Simulation summary

| Crystal | Space group | Functional | Mean atomic volume [Å³/atom] |
|---|---|---|---|
| CeLi2In | P4/mmm | r2SCAN | 21.0 |
| trigonal VMo3Se6Te2 | P3m1 | r2SCAN+D3(BJ) | 21.6 |
| tetragonal ordered Ge0.5Si0.5O2 | P-42_1m | rigid-ion Morse (force field) | 8.9 |
| cubic Cs2RbRhO6 | Fm-3m | LDA | 17.6 |